Calculated properties

| Formula | Space group | Method | Remark | Result |
|---|---|---|---|---|
| Mo2Nb2V | R-3m, No. 166 | r²SCAN | - | elastic constant (C11) 313 GPa; elastic constant (C12) 160 GPa; elastic constant (C13) 182 GPa; elastic constant (C33) 253 GPa; elastic constant (C44) 97.4 GPa; elastic constant (C14) 26.5 GPa |
| Ga3Pd2RuSc3 | P-62m, No. 189 | r²SCAN | - | elastic constant (C11) 206 GPa; elastic constant (C12) 110 GPa; elastic constant (C13) 94.6 GPa; elastic constant (C33) 143 GPa; elastic constant (C44) 45.2 GPa |
| C11H14ClNO2 | P21, No. 4 | r²SCAN+rVV10 | - | elastic constant (C44) 6.8 GPa; elastic constant (C55) 9.0 GPa; elastic constant (C66) 6.6 GPa; elastic constant (C15) 1.6 GPa; elastic constant (C25) 1.5 GPa; elastic constant (C35) 2.0 GPa |
| Mn5Si | C2/m, No. 12 | r²SCAN | - | elastic constant (C46) 14.0 GPa |
| Ca5GaPd2 | I4/mcm, No. 140 | r²SCAN | - | elastic constant (C11) 58.4 GPa; elastic constant (C12) 33.2 GPa; elastic constant (C13) 27.7 GPa; elastic constant (C33) 55.4 GPa; elastic constant (C44) 23.9 GPa; elastic constant (C66) 28.4 GPa |
| C3OSe3Y8 | R-3m, No. 166 | r²SCAN | - | elastic constant (C11) 187 GPa; elastic constant (C12) 56.3 GPa; elastic constant (C13) 57.1 GPa; elastic constant (C33) 167 GPa; elastic constant (C44) 74.3 GPa; elastic constant (C14) -18.5 GPa |
| C7H20ClO2PSi2 | P-1, No. 2 | r²SCAN+rVV10 | - | elastic constant (C11) 9.1 GPa; elastic constant (C12) 5.8 GPa; elastic constant (C13) 5.2 GPa; elastic constant (C22) 19.9 GPa; elastic constant (C23) 4.4 GPa; elastic constant (C33) 16.4 GPa |
| AsFeGeO | Pmc21, No. 26 | r²SCAN | elastically unstable | elastic constant (C44) 5.0 GPa; elastic constant (C55) -1.0 GPa; elastic constant (C66) 35.1 GPa |
| La4PSTe2 | P2/m, No. 10 | r²SCAN+rVV10 | - | elastic constant (C46) 24.3 GPa |
| GaSnIrS2 | Cm | r²SCAN | - | elastic constant (C46) -14.7 GPa |
| As4Sc3Y | Cmmm, No. 65 | r²SCAN | - | elastic constant (C44) 47.6 GPa; elastic constant (C55) 82.5 GPa; elastic constant (C66) 47.8 GPa |
| BaIn2Si2 | Cmcm, No. 63 | r²SCAN | - | elastic constant (C11) 87.8 GPa; elastic constant (C12) 29.8 GPa; elastic constant (C13) 34.3 GPa; elastic constant (C22) 93.4 GPa; elastic constant (C23) 30.7 GPa; elastic constant (C33) 79.4 GPa |